Computed values

formula & space group & theory & result \\
\hline
La3NBr6 & Pbca & r²SCAN+rVV10 & Vzz(N) 0.65 ×10²¹ V/m²; EFG asymmetry parameter η at the N site 0.50; N quadrupolar coupling constant CQ (absolute value) 0.323 MHz; highest zero-field quadrupole resonance frequency of the N nuclei 0.283 MHz \\
orthorhombic TmPdAs (thulium palladium arsenide) & Pnma & DFT (r2SCAN) & Vzz(As) 11.3 ×10²¹ V/m²; EFG asymmetry parameter η at the As site 0.27; As quadrupolar coupling constant CQ (absolute value) 85.0 MHz; highest zero-field quadrupole resonance frequency of the As nuclei 43.0 MHz \\
tetragonal La-Rh-Au compound La4Rh2Au & I-42d & DFT (r2SCAN) & Vzz(La) -5.56 ×10²¹ V/m²; EFG asymmetry parameter η at the La site 0.74; La quadrupolar coupling constant CQ (absolute value) 27.7 MHz; highest zero-field quadrupole resonance frequency of the La nuclei 5.59 MHz; Vzz(Rh) -16.0 ×10²¹ V/m²; EFG asymmetry parameter η at the Rh site 0.62 \\
tetragonal Ta-Cr-Ru compound Ta3Cr2Ru & P4/mmm & DFT (r2SCAN) & Vzz(Cr) 1.63 ×10²¹ V/m²; EFG asymmetry parameter η at the Cr site 0.00; Cr quadrupolar coupling constant CQ (absolute value) 5.92 MHz; highest zero-field quadrupole resonance frequency of the Cr nuclei 2.96 MHz; Vzz(Ru) -3.33 ×10²¹ V/m²; EFG asymmetry parameter η at the Ru site 0.00 \\
monoclinic Cu2UO2(AsO4)2 & C2/m & r²SCAN+U & Vzz(Cu) -17.7 ×10²¹ V/m²; EFG asymmetry parameter η at the Cu site 0.15; Cu quadrupolar coupling constant CQ (absolute value) 94.1 MHz; highest zero-field quadrupole resonance frequency of the Cu nuclei 47.2 MHz; Vzz(As) -4.16 ×10²¹ V/m²; EFG asymmetry parameter η at the As site 0.81 \\
Gd2MgSe4 spinel & - & r²SCAN+rVV10 & Vzz(Gd) 1.98 ×10²¹ V/m²; EFG asymmetry parameter η at the Gd site 0.01; Gd quadrupolar coupling constant CQ (absolute value) 60.9 MHz; highest zero-field quadrupole resonance frequency of the Gd nuclei 30.5 MHz; Vzz(Mg) 0.00 ×10²¹ V/m²; Vzz(Se) 6.98 ×10²¹ V/m² \\
LaY6Ni3 & Cmc21 & DFT (r2SCAN) & Vzz(La) 9.13 ×10²¹ V/m²; EFG asymmetry parameter η at the La site 0.08; La quadrupolar coupling constant CQ (absolute value) 45.5 MHz; highest zero-field quadrupole resonance frequency of the La nuclei 9.74 MHz \\
AgBi5Nb4O18 & Cm & DFT (r2SCAN) & Vzz(Ag) -3.62 ×10²¹ V/m²; EFG asymmetry parameter η at the Ag site 0.46 \\
Y2Mo4O15 & P21/c & DFT (r2SCAN) & Vzz(Y) 3.96 ×10²¹ V/m²; EFG asymmetry parameter η at the Y site 0.43 \\
rhombohedral K4La3ScS8 (potassium lanthanum scandium sulfide) & R-3m & r²SCAN+rVV10 & Vzz(La) 7.59 ×10²¹ V/m²; EFG asymmetry parameter η at the La site 0.36; La quadrupolar coupling constant CQ (absolute value) 37.8 MHz; highest zero-field quadrupole resonance frequency of the La nuclei 7.99 MHz; Vzz(Sc) 0.43 ×10²¹ V/m²; EFG asymmetry parameter η at the Sc site 0.00 \\
Li3Sc2PuSe6 & C2/m & DFT (r2SCAN) & Vzz(Sc) -0.126 ×10²¹ V/m²; EFG asymmetry parameter η at the Sc site 0.20; Sc quadrupolar coupling constant CQ (absolute value) 0.672 MHz; highest zero-field quadrupole resonance frequency of the Sc nuclei 0.143 MHz \\
tetragonal Mn-Cr-Ga compound Mn2CrGa & P4/mmm & DFT (r2SCAN) & Vzz(Mn) -2.74 ×10²¹ V/m²; EFG asymmetry parameter η at the Mn site 0.21; Mn quadrupolar coupling constant CQ (absolute value) 21.8 MHz; highest zero-field quadrupole resonance frequency of the Mn nuclei 6.49 MHz; Vzz(Cr) -0.93 ×10²¹ V/m²; EFG asymmetry parameter η at the Cr site 0.00 \\